Formula & Method & Shortest W-W bond length at the adsorbate/surface interface [Å] & Longest W-C bond length in the adsorbate [Å] & Longest intra-adsorbate C-C bond length [Å] \\
\hline
W(C6H6) adsorbed on W(110) & rev-vdW-DF2 & 2.52 & 2.42 & 1.43 \\